amorphous indium-zinc oxide (1:5 In:Zn), Zn atom (bonded to 4 O; 3.64 Å from the defect) at an O vacancy holding one H (charge -1; as H on metal; the missing O was bonded to 1 In and 3 Zn; nearest metals Zn at 1.7 Å, Zn at 1.9 Å, In at 2.1 Å, Zn at 2.6 Å and Zn at 2.9 Å); LAK on r²SCAN geometries (remark: such values missed their lab check; a learned potential made the glass; it may ionize in a larger cell; metals trap two of the electrons, and in HSE06 such forms are almost never as stable as charge +1); ⁶⁷Zn C_Q: 28.2 MHz
near-interface O vacancy in Al₂O₃/In₀.₅Ga₀.₅As(110), 5.5 Å into the amorphous Al2O3 from interface 2, the lower (110) face of In0.5Ga0.5As against Al2O3, at a site bonded to 3 Al, Fermi level at the VBM of In0.5Ga0.5As, against O2 molecules; HISS (remark: one site in one model; not checked against measurements); formation energy of the 0 charge state: 6.90 eV
NbC (#225), B interstitial defect, P_B₂H₆ = P_H₂ = 1 bar, solid solution only, compounds not considered; PBEsol on rescaled r²SCAN geometries (remark: not checked against measurements; the defect's cell may have distorted, which slightly raises its energy); log₁₀ solubility of B (B/host atomic ratio) at 100 °C: -35.0; log₁₀ solubility of B (B/host atomic ratio) at 400 °C: -16.9; log₁₀ solubility of B (B/host atomic ratio) at 800 °C: -8.5
GaAs (#216), Be on Ga's site at the As core of the perfect 60° dislocation, Burgers vector 1/2⟨110⟩, line along ⟨110⟩, glide plane (111), core structure: glide set, with a 5/7 ring and a single period, one defect per 16.0 Å of line; HSE06 on r²SCAN geometries (remark: not checked against measurements; includes the potential of a charged line, which depends on the cell); charge transition level ε(+1/-1) at the dislocation core, relative to the bulk VBM: 0.60 eV
the reaction HfF4* → HfF3* + F* on Si-terminated HfSi(210) (axes b < c < a); r²SCAN+rVV10//rev-vdW-DF2 (remark: the same calculation in rev-vdW-DF2 missed its lab check); activation barrier relative to the adsorbed reactant: 0.93 eV; E_a,app (from the gas-phase reactant): -1.77 eV
reaction between H₂O₂ and Si(OH)₃(Si(GeH₃)(SiH₃)₂) forming H₂O and Si(OH)₃(OSi(GeH₃)(SiH₃)₂) in aqueous solution, undissociated species, c = 1 mol/L, pure H2O as implicit solvent only; r²SCAN-D4/SMD//B3LYP-D4 (remark: checked against only a few measurements); Gibbs free energy change for the reaction at 25 °C: -502.1 kJ/mol
hydroxylated m-HfO₂(1̄11) with 2.3 μ1-OH and 2.3 bridging OH per nm², ordered monolayer of the silanetriol C12H28O3Si (O-H* + R-Si(OH)3 → O-Si(OH)2R* + H2O, R = dodecyl), surface density 2.29 molecules per nm², 1 in each cell; r²SCAN+rVV10 on rev-vdW-DF2 geometries (remark: not checked against measurements; the silanes aren't cross-linked; protons moved, so the layer isn't quite the equation's product; includes a rearrangement of the surface); energy of reaction per attached molecule starting from the unfunctionalised substrate and the gas (negative if downhill): -2.63 eV
HfO₂ on SiO₂ (both amorphous), Si atom (bonded to 3 O at 1.67 to 1.71 Å; 2.2 Å from the defect's centre; 0.9 Å into the amorphous SiO2 from the interface) at an O vacancy with added 2 H (charge -2; 1.1 Å into the amorphous HfO2 from the interface) in a stack; r²SCAN ΔSCF on HSE06 geometries (remark: atoms' shifts narrowly missed their lab check; one small model of the interface; the frozen core made Si's shifts 12% too large in test molecules); Si 2p core-level shift relative to the same atom in the defect-free structure: -2.00 eV